Crystal & Symmetry & Case & Theory & Remark & Distance from the As atom to its nearest neighbour, Te (charge +3) [Å] \\
\hline
Mg$_{3}$CdTe$_{4}$ & P-43m & $\mathrm{As_{i}}$ defect, alloy with ordered site occupancies & DD-RSH-CAM & the guest may have taken a host atom's site & 2.70 \\